First-principles data

a-InGaZnO₄ (cooling rate 3 K/ps), In atom (neighbours O at 2.08, 2.14, 2.15, 2.22, 2.24 and 2.30 Å; nearest metal Zn at 2.92 Å; 4.73 Å from the defect) at an O vacancy (charge +1; the missing O was bonded to 1 Ga and 2 Zn; nearest metals Ga at 1.8 Å, Zn at 2.1 Å, Zn at 2.1 Å, Zn at 3.2 Å and Zn at 3.5 Å) by LAK on r2SCAN geometries (remark: a learned potential made the glass; this form is never the stable one in HSE06) => s-projected atomic spin population (PAW sphere) 0.003 electrons, on-site p spin magnetisation within the PAW radius 0.000 electrons, d-orbital spin population in the atom's PAW sphere 0.000 electrons